First-principles data

| crystal | space group | method | result |
|---|---|---|---|
| C34H32N2O4 | P-1 | r2SCAN+rVV10 | hole effective mass m_h* at 14° to the [1−10] axis 6.8 m_e; hole effective mass m_h* at 9° to the [110] axis 14 m_e; hole eff. mass (10° from ab-plane normal) 35 m_e |
| Sc2HfCu4Ge4 | Immm | DFT-r2SCAN | volume 15.6 A^3/atom |